Simulation summary

When C₁₁H₁₀N₂O₄ (space group P1̄, no. 2) is calculated with r2SCAN+rVV10, the band gap pressure coefficient is -161 meV/GPa, the computed slope of Eg versus the natural logarithm of volume is 1.98 eV, the computed aV (lowest direct gap) is 2.32 eV and the inverse volume compressibility is 12.3 GPa.
When Ta4CoCu (space group P4/mcc) is calculated with r2SCAN, the imaginary part of the dielectric constant due to interband transitions at 0.5 eV is 77, the imaginary part of the dielectric constant due to interband transitions at 0.75 eV is 54, the imaginary part of the dielectric constant due to interband transitions at 1 eV is 40, the imaginary part of the dielectric constant due to interband transitions at 1.25 eV is 35, the imaginary part of the dielectric constant due to interband transitions at 1.5 eV is 32 and the imaginary part of the dielectric constant due to interband transitions at 2 eV is 23.
When Nb₆PdAu (space group Pm3̄, no. 200) is calculated with r2SCAN (remark: metallic, and in good metals electrons carry most of the heat), the bulk/shear modulus ratio is 2.71, the speed of longitudinal sound waves is 5.33 km/s, the shear-wave speed cs is 2.65 km/s, the mean acoustic wave velocity is 2.98 km/s, the T_Debye is 341 K and the minimum lattice thermal conductivity is 0.88 W/(m K).
We ran r2SCAN+U on CeZnB₅O₁₀ (space group P2₁/c, no. 14) and found that its stiffness coefficient c44 is 94.5 GPa, its stiffness coefficient c55 is 87.3 GPa, its stiffness coefficient c66 is 85.1 GPa, its stiffness coefficient c15 is 40.0 GPa, its stiffness coefficient c25 is 5.8 GPa and its stiffness coefficient c35 is 5.4 GPa.
When RbTlAgF₆ (space group C2, no. 5) is calculated with r2SCAN, the Curie–Weiss temperature is 1.1 K.
We ran HSE06 on Yb₂Ti₂O₅Se₂ (space group C2/m, no. 12) and found that its computed minimum direct energy gap is 0.87 eV.
We ran r2SCAN on DyCu₄Al₈ (space group I4/mmm, no. 139) and found that its electric field gradient Vzz at Cu is -2.15 ×10²¹ V/m², its Cu quadrupolar asymmetry parameter ηQ is 0.61, its Cu quadrupolar coupling magnitude is 11.4 MHz and its highest nuclear quadrupole resonance frequency of copper is 6.05 MHz.
When K₂ScUS₄ (space group P2/m, no. 10) is calculated with r2SCAN, the μ_Sc is 0.11 μB and the μ_U is 2.44 μB.
We ran r2SCAN on BaMgPdAg (space group R3m) and found that its partial DOS of Ba 5d states at EF per eV and Ba atom is 0.51, its partial DOS of Pd 4d states at EF per eV and Pd atom is 0.11 and its partial DOS of Ag 4d states at EF per eV and Ag atom is 0.025.
We ran HSE06 on Cs3Mn2Br8 (space group R-3m) and found that its computed Eg (one spin channel) is 5.62 eV.
We ran r2SCAN+rVV10 on Li₂TlVSe₄ (space group I4̄2m, no. 121) and found that its computed band-gap energy is 0.8 eV.
We ran r2SCAN shifted to the HSE06 gap on SrCa₂MoN₄ (space group Pbca, no. 61) and found that its refractive index along the a axis at 589 nm is 2.44, its refractive index along the b axis at 589 nm is 2.46 and its refractive index n in the crystallographic c direction at λ = 589 nm is 2.47.
We ran r2SCAN on Sr₂Au₄Sn₃Ge (space group P4̄m2, no. 115) and found that its electron occupation of the 4s subshell per germanium atom is 1.8, its occupied Ge 4s band center relative to the Fermi level is -8.08 eV, its electron occupation of the 4p subshell per germanium atom is 3.0 and its occupied Ge 4p band center relative to the Fermi level is -3.10 eV.
We ran r2SCAN+U on InGaVF6 (space group P312) and found that its logarithmic volume derivative of the magnetic moment is 0.00 and its inverse volume compressibility is 36.7 GPa.
We ran r2SCAN on CaNiAs (space group P6̄m2, no. 187) and found that its σ_abs/V for a small spherical nanoparticle in water at λ = 400–700 nm is 34 μm²/μm³ and its σ_abs/V for a small spherical nanoparticle in water at λ = 700–1350 nm is 5.4 μm²/μm³.
When Na₃Ca₂MoO₆ (space group C2/m, no. 12) is calculated with r2SCAN+U, the Bader volume averaged over Na sites is 8.3 Å^3, the Bader volume averaged over Ca sites is 11.4 Å^3, the Bader volume averaged over Mo sites is 9.6 Å^3 and the Bader volume averaged over O sites is 15.7 Å^3.
We ran r2SCAN+rVV10 on KTl2LaBr6 (space group P21/c) and found that its Bader volume averaged over K sites is 21.4 Å^3, its Bader volume averaged over Tl sites is 32.8 Å^3, its Bader volume averaged over La sites is 21.5 Å^3 and its Bader volume averaged over Br sites is 41.7 Å^3.
We ran r2SCAN on BaSrPdPt (space group Amm2, no. 38) and found that its Bader volume averaged over Ba sites is 27.8 Å^3, its Bader volume averaged over Sr sites is 20.6 Å^3, its Bader volume averaged over Pd sites is 30.4 Å^3 and its Bader volume averaged over Pt sites is 34.5 Å^3.
When NaCu₄O(PO₄)₂Cl (space group P2₁/c, no. 14) is calculated with r2SCAN, the dNN(P–O) is 1.52 angstrom, the dNN(Cu–O) is 1.83 angstrom, the dNN(Na–O) is 2.26 angstrom and the dNN(Cu–Cl) is 2.41 angstrom.
We ran r2SCAN on CsHgBeF₆ (space group C2, no. 5) and found that its electron DOS effective mass is 12 m_0, its CB effective density of states at room temperature is 1e+21 per cm³, its E(next same-spin CB) − E(lowest CB) is 4.10 eV, its valence band DOS mass is 21 m_0, its valence band effective density of states Nv at room temperature is 2.4e+21 per cm³ and its splitting between the top valence band and the next same-spin band is 0.53 eV.
We ran r2SCAN on YNi2Cu10 (space group Fmmm) and found that its Bader volume averaged over Y sites is 14.3 Å^3, its Bader volume averaged over Ni sites is 12.1 Å^3 and its Bader volume averaged over Cu sites is 12.6 Å^3.
We ran r2SCAN on Ti3Ru4Zn (space group P4/mmm) and found that its electric field gradient Vzz at Zn is -0.80 ×10²¹ V/m², its Zn quadrupolar asymmetry parameter ηQ is 0.00, its Zn quadrupolar coupling magnitude is 2.37 MHz and its highest nuclear quadrupole resonance frequency of zinc is 0.711 MHz.
When RbPaF₆ (space group Cmme, no. 67) is calculated with r2SCAN+rVV10, the mean net atomic charge of Rb from Bader analysis is 0.93 e, the mean net atomic charge of Pa from Bader analysis is 3.26 e and the mean net atomic charge of F from Bader analysis is -0.70 e.
We ran r2SCAN+rVV10 on TiC₂N₆H₁₂F₆ (space group C2/m, no. 12) and found that its dNN(N–H) is 1.01 angstrom, its dNN(C–N) is 1.33 angstrom, its dNN(H–F) is 1.84 angstrom and its dNN(Ti–F) is 1.87 angstrom.
When SrNi₂P₃ (space group P2₁/c, no. 14) is calculated with HSE06, the computed band-gap energy is 0.4 eV.
We ran r2SCAN on Ta₂Ru₃Sn₂ (space group R3m, no. 160) and found that its bulk modulus is 215 GPa.
When 197Au Mössbauer spectroscopy of ScAuZn₂ (space group Fm3̄m, no. 225) is calculated with r2SCAN, the nuclear quadrupole splitting of Au is 0.00 mm/s.
When Lu3CuO6 (space group P-1) is calculated with r2SCAN, the conduction-band effective mass at 12° to the b direction is 0.98 m_0, the me* at 14° from c is 2.3 m_0 and the effective mass of conduction electrons along a direction inclined 10° to the reciprocal lattice vector a* is 7.5 m_0.
We ran r2SCAN + spin-orbit coupling on Co₄Ni₁₅Pt (space group P4/mmm, no. 123) and found that its magnetocrystalline anisotropy constant is -1.26 MJ/m³, its magnetic anisotropy ΔE is -0.090 meV per magnetic atom and its spin-only magnetisation is 1.04 T.
When Li2Pb2WO6 (space group P-3) is calculated with r2SCAN + spin-orbit coupling, the r2SCAN+SOC band gap is 2.25 eV.
We ran r2SCAN on Ag₅Sn₃ (space group Cmcm, no. 63) and found that its partial DOS of Ag 4d states at EF per eV and Ag atom is 0.057, its partial DOS of Sn 5s states at EF per eV and Sn atom is 0.076 and its partial DOS of Sn 5p states at EF per eV and Sn atom is 0.60.
When La4SnBi2Te (space group I-4m2) is calculated with HSE06, the computed band-gap energy is 0.0 eV.